First-principles data

When Mo4Ta5 (I4/mmm) is calculated with r2SCAN, the DOS within ~0.2 eV of EF is 0.683 states/eV per atom. When Nb2Hf2CN2 (Imm2) is calculated with PBEsol, the DOS within ~0.2 eV of EF is 0.375 states/eV per atom. When the (001) surface of LaCoBC (P4/nmm) (7.7 Å film) is calculated with vdW-DF-cx, the DOS within ~0.2 eV of EF is 1.007 states/eV per atom and the maximum local spin moment is 0.044 μ_B. When Au3GeSb (P-1) is calculated with r2SCAN (remark: doubtful), the DOS within ~0.2 eV of EF is 0.322 states/eV per atom.